Simulation summary

r²SCAN+SOC run on Ag3In3SnS8 (space group R-3m) finished: valence spin splitting = 0.00 meV, valence spin splitting coefficient α = 0.00 eV Å, conduction spin splitting = 0.00 meV, conduction spin splitting coefficient α = 0.00 eV Å
r²SCAN+SOC run on C22H36N6NiO2S4 (space group P-1) finished: valence spin splitting = 0.00 meV, valence spin splitting coefficient α = 0.00 eV Å, conduction spin splitting = 0.00 meV, conduction spin splitting coefficient α = 0.00 eV Å
r²SCAN+SOC run on C7H7ClN2 (space group Cc) finished: valence spin splitting = 11 meV, conduction spin splitting = 0.00 meV
r²SCAN+SOC run on KAlW2O8 (space group P-3m1) finished: valence spin splitting = 0.00 meV, valence spin splitting coefficient α = 0.00 eV Å, conduction spin splitting = 0.00 meV, conduction spin splitting coefficient α = 0.00 eV Å
r²SCAN+SOC run on La2H2ICl3 (space group P3m1) finished: valence spin splitting = 0.00 meV, conduction spin splitting = 15 meV
r²SCAN+SOC run on Ba2YGaO5 (space group P21/c) finished: valence spin splitting = 0.00 meV, valence spin splitting coefficient α = 0.00 eV Å, conduction spin splitting = 0.00 meV, conduction spin splitting coefficient α = 0.00 eV Å
r²SCAN+SOC run on C7H7NO6Zn (space group C2/c) finished: valence spin splitting = 0.00 meV, valence spin splitting coefficient α = 0.00 eV Å, conduction spin splitting = 0.00 meV, conduction spin splitting coefficient α = 0.00 eV Å
r²SCAN+SOC run on C5H10N2O5 (space group C2/c) finished: valence spin splitting = 0.00 meV, valence spin splitting coefficient α = 0.00 eV Å, conduction spin splitting = 0.00 meV, conduction spin splitting coefficient α = 0.00 eV Å